- Pd3AuNb2Te12 (Pm): r²SCAN+rVV10 ρ 7.96 g/cc, energy above the lowest-energy combination of other phases 55 meV per atom, energy of cohesion 3.70 eV/atom, DOS(EF) 0.54 per eV per atom
- MgZn3(SeH)Se3Cl (001) (P2_1/m): HSE06, as a correction to r²SCAN+rVV10 ionization energy of the lowest-energy surface (HSE06) 6.59 eV, EA (HSE06) 3.57 eV
- Ti3CO2 (010) (Fddd): the study of adsorption in BEEF-vdW (on RPBE's structures) standard deviation of the hydrogen adsorption energy over the BEEF-vdW ensemble 0.15 eV, standard deviation of the nitrogen adsorption energy over the BEEF-vdW ensemble 0.09 eV, Bayesian error estimate (BEEF-vdW) for the difference in hydrogen and nitrogen adsorption energies 0.15 eV
- Sc7C2O6 (Fm-3m): DFT (r2SCAN) magnetization M 0.00 μB per atom
- KTiO2 (R-3m): DFT (r2SCAN) cell volume per atom 12.6 Å³/atom
- Lu2CuAl (P4/mmm): DFT-PBEsol formation enthalpy -0.33 eV/atom
- PdAu6Cd (112) (I4/mmm): DFT (r2SCAN) E_surf 1.02 J/m2
- MgCd2ZnGe4N8 (P-4): HSE06+D3 calculated bandgap 2.91 eV
- Pt5In3 (130) (Cmmm): DFT (r2SCAN) E_surf 1.19 J/m2
- BeSi4O9 (C2): hybrid DFT (HSE06) HSE06 minimum direct CB1–CB2 splitting near the CBM 1.49 eV, smallest HSE06 direct gap between the first and second conduction bands near the band edge (up to 5 eV) 1.49 eV
- Na2PbSn(SO4)3 (P2_13): hybrid DFT (HSE06) calculated bandgap 5.62 eV
- V2S3 (P2_1/m): r²SCAN+rVV10 magnetization M 0.00 μB per atom
- Ba12Mn23BeP24 (I222): r²SCANh calculated bandgap 1.00 eV
- PbCd7Cl12F6 (P312): DFT (r2SCAN) formation enthalpy -1.66 eV/atom
- HfGe24Si11O72 (P222): DFT (r2SCAN) cell volume per atom 15.2 Å³/atom
- KHf6N8 (P2/m): DFT (r2SCAN) magnetization M 0.00 μB per atom
- La2SnO (210) (Pnma): DFT (r2SCAN) molecular N2 adsorption energy (DFT, r2SCAN) -1.01 eV
- TmCu3I3Cl3 (10-13) (P-31m): DFT (r2SCAN) E_surf 0.13 J/m2
- Cs3Bi7O9Te3 (P-3): DFT (r2SCAN) G 8 GPa, Young's modulus 20 GPa
- CdSn2O5 (110) (Cmcm): DFT (r2SCAN) VBM depth below vacuum 6.32 eV
- LiFeVO4 (Pnma): r²SCAN+U cell volume per atom 11.2 Å³/atom
- CsTa2Se4 (Pmm2): DFT (r2SCAN) cell volume per atom 27.8 Å³/atom
- ZnBeS2 (I-42d): DFT (r2SCAN) bulk modulus 87 GPa
- MgSi4C3N2 (001) (I-4m2): r²SCAN+rVV10 (remark: may be polar) E_surf 3.98 J/m2